DFT results

Crystal	Space group	Functional	Electronic density of states near the Fermi level (within about 0.2 eV) [states/eV per atom]	Mean magnitude of the group velocity on the Fermi surface [10⁵ m/s]
LiRuIn2	Fm-3m	GGA-PBE	0.493	6.462